Task: estimate the HSE06 ΔSCF on r2SCAN+rVV10 geometries result for a surface Hf atom (bonded to 6 O, and to Cl of the adsorbate; 1.2 Å below the adsorbate-free surface's top heavy atom; one of 5 alike) beside reacted Si2Cl6 (split into Cl4Si2 (on Hf and O) and 2 × Cl (on Hf)) on bare monoclinic HfO2(-111) (coverage 0.76 per nm²) (remark: its lab check passed, but had no case like this; its calibration, in a metal, may not carry over; other products may be lower; less sure for a transition metal in a compound).
Answer: core-level Hf 4f7/2 binding energy (from the vacuum level of the adsorbate-free surface, calibrated to one measured line) 21.71 eV